{"compound": "scandium monoselenide", "space_group": "P-6m2, #187", "method": "rSCAN", "formation energy [eV/atom]": -1.7}